Simulation summary

hexagonal Li2BeC (P63/mmc) was studied in r²SCAN+rVV10, where its total magnetic moment per atom equals 0.00 μ_B/atom.
Within DFT-r2SCAN, monoclinic CdZnB2O5 (Pc) is found to have an enthalpy of formation of -2.08 eV per atom.
Within DFT-r2SCAN, monoclinic NaMn4O8 (C2/m) (remark: the magnetic order is undecided) is found to have a total magnetic moment per atom of 0.38 μ_B/atom.
Within PBE0, ferroelectric orthorhombic HfO2 is found to have an enthalpy of formation of -3.63 eV per atom. In experiments on HfO2 (phase not stated), the formation enthalpy is -271.1 kcal/mol, or -3.919 eV/atom (298 K).
Within DFT-PBE, KLi2BSe3 (P21/m) is found to have a D_calc of 2.49 g/cm^3, a ΔE vs. competing phases of 57 meV/atom and a cohesive energy per atom of 3.46 eV per atom.
trigonal ordered Hg0.5Zn0.5Po (P3221) (treated as non-magnetic) was studied in r²SCAN+rVV10, where its shear modulus equals 16.9 GPa and its Young's modulus of elasticity equals 43.4 GPa.
Within DFT-PBE, orthorhombic Li2FeCrO4 (Imma) is found to have a D_calc of 4.29 g/cm^3, a ΔE vs. competing phases of 26 meV/atom and a cohesive energy per atom of 4.90 eV per atom.
Within DFT-r2SCAN, monoclinic Li3Al2CrO6 (C2/m) is found to have a total magnetic moment per atom of 0.00 μ_B/atom.
Na5Fe3O8 (P-1) was studied in r²SCAN+U, where its maximum on-site magnetic moment equals 3.96 Bohr magnetons, its J_s equals 0.21 T and its FM stabilisation energy against the most favourable competing order equals -10 meV per magnetic atom.
Within DFT-r2SCAN, orthorhombic CeMgRe2B8 (Amm2) is found to have a cell volume per atom of 10.2 Å^3/atom.
triclinic CuSb2As2I (P-1) was studied in DFT-r2SCAN, where its total magnetic moment per atom equals 0.00 μ_B/atom.
Within DFT-PBE, tetragonal NdIr4B4 (P42/n) (remark: 4f moments left out) is found to have a total magnetic moment per atom of 0.00 μ_B/atom.